Computed values

compound; system; method; remark; core-level Li 1s binding-energy shift (relative to Li on Ga's site at charge -2) [eV]
monoclinic gallium sesquioxide; complex formed by a Zn dopant on a Ga site and a Li interstitial (Zn_Ga–Liᵢ), charge 0, on the Ga site with 6 O at 1.94 to 2.07 Å, atom: Li with 4 O at 1.81 to 2.11 Å, 1 Zn at 2.25 Å and 1 Ga at 2.33 Å, part of the defect; HSE06 ΔSCF on r2SCAN geometries; such values missed their lab check, which had only other elements; 1.32